Computed values

amorphous HfO₂ with 6.7 × 10¹⁴ F atoms/cm², reaction Ru(tmm)(CO)3 → Ru(tmm)(CO)2* + CO (Ru(tmm)(CO)3 = tricarbonyl(trimethylenemethane)ruthenium), 1.19 nm² cell by r2SCAN+rVV10 (remark: one patch of a glass that a learned potential made; the slab has a lower form) -> Bader charge of the reacting F atom at the transition state -0.79 e, Bader charge of the reacting Ru atom at the transition state 0.89 e, Bader charge of the reacting C atom at the transition state 1.02 e
clean molybdenum (110) surface, reaction MoF6 → MoF4* + F* + F* at a full inhibitor layer of trimethoxy(propyl)silane (bound by Si(nPr)(OMe)3 → SiC5H13O2* + CH2O* + ½ H2; 2.0 per nm²), 1.54 nm² cell by r2SCAN+rVV10 (remark: the inhibitors move aside, over an unknown barrier) -> Bader charge of the reacting F atom at the transition state -0.71 e
bare W(110), reaction WF6 → WF5* + F* at a full inhibitor layer of bis(dimethylamino)dimethylsilane (bound by SiMe2(NMe2)2 → SiC4H12N* + C2H6N*; 1.3 per nm²), less one molecule per cell,, 1.48 nm² cell by r2SCAN+rVV10 -> Bader charge of the reacting F atom at the transition state -0.74 e